First-principles data

[PBE] ordered ZnSe₀.₅Te₀.₅ (P3m1): lowest optical-branch frequency at the BZ center (negative for an imaginary mode) = 44.85 cm^-1
[PBEsol] hcp Cd (P63/mmc): lowest optical-branch frequency at the BZ center (negative for an imaginary mode) = 37.70 cm^-1
[GFN1-xTB (tight binding)] Sn5Si3 (P3m1): lowest optical-branch frequency at the BZ center (negative for an imaginary mode) = 12.27 cm^-1
[PBE+D3(BJ)] HgZnS2 (P3m1): lowest optical-branch frequency at the BZ center (negative for an imaginary mode) = 35.96 cm^-1
[rigid-ion Morse (force field)] Ba₂SrTi₃O₉ (Pmm2), +1% uniaxial strain along [010] (remark: doubtful): lowest optical-branch frequency at the BZ center (negative for an imaginary mode) = 100.9 cm^-1
[MACE-MPA-0 (machine-learned potential)] ordered Hf₀.₅Ti₀.₅WO₄ (P2/m) (remark: doubtful: it relaxed to a cell whose proportions differ from the given one's by over 8%): lowest optical-branch frequency at the BZ center (negative for an imaginary mode) = -209.3 cm^-1
[PET-OMAD-S (machine-learned potential)] ordered In₀.₅Al₀.₅Sb (P3m1), on the lattice of GaAlSb2: lowest optical-branch frequency at the BZ center (negative for an imaginary mode) = 24.45 cm^-1
[MACE-MPA-0 (machine-learned potential)] ordered Hg₀.₅Cd₀.₅S₀.₅Te₀.₅ (R3m): lowest optical-branch frequency at the BZ center (negative for an imaginary mode) = 33.33 cm^-1